DFT-r2SCAN gives the (221) surface plane of cubic Ti3Pt (Pm-3n, cubic) a surface energy σ of 2.27 J/m². DFT-r2SCAN gives the (001) surface plane of orthorhombic Zr2Co2Ga3Al7 (Cmm2, orthorhombic) (NM calculation) a surface energy σ of 1.40 J/m².